DFT results

trigonal NiPt in P3m1, no. 156, (0001) surface by DFT (r2SCAN) → surface energy γ 1.09 J/m2